With DFT (r2SCAN), we obtain for BaCa2Br6 (P-31m) a hole eff. mass (directional harmonic avg.) of 2.641 m₀.